Task: estimate the r2SCAN molecular dynamics result for the recoil ejection of H2O from the surface of hydroxylated monoclinic HfO2(-111), with 2.3 terminal OH, 2.3 bridging OH and 2.3 H2O per nm² (1.59 eV of recoil energy imparted along the outward normal to the entire H2O moiety, attached via 1 O–Hf bond with its O lying 0.25 Å beneath the topmost atom, 1.31 nm² simulation cell, 0 K, single run) (remark: may be off, as the trajectory didn't conserve energy well).
Answer: highest force resisting detachment of H2O from the surface 1.10 eV/Å, H2O displacement along the outward normal at peak force 0.41 Å, θ of ejected H2O (from the normal, on clearing the surface) 24 deg, tangential translational energy of the H2O fragment as it breaks free of the surface 0.04 eV, rotation-vibration kinetic energy of the H2O fragment as it breaks free of the surface 0.00 eV and slab kinetic energy as H2O clears the surface 0.12 eV